We ran r2SCAN on HSE06 geometries on a nearest-neighbor Vac_O–Si_Hf pair in polar orthorhombic HfO2 (Pca2_1) (charge -1, spin 1/2, on the O site with 3 Hf at a mean 2.10 Å, about C1 symmetry, nucleus: O with 3 Hf at 2.02 to 2.09 Å, 3.05 Å from the atom with the most spin) (remark: the electron may be partly the host's own) and found that its net spin on the atom (in its Voronoi cell) is 0.023 electrons.